Computed values

With RPBE, we obtain for the H₂O₂ adsorption complex on clean Cu(111) (coverage 1.14 per nm², intact) (remark: the same calculation in r2SCAN+rVV10 missed its lab check; at best metastable, as a reacted form is lower in r2SCAN+rVV10) a ΔE_ads (negative means binding) of -0.04 eV.

With ωB97M-V//r2SCAN+rVV10, we obtain for Ga(NMe2)3 adsorbed on bare wurtzite ZnO(10-10) (coverage 0.75 per nm², intact) (remark: not checked against measurements; counts from the monomer, though the vapour can be largely dimers) a ΔE_ads (negative means binding) of -3.47 eV.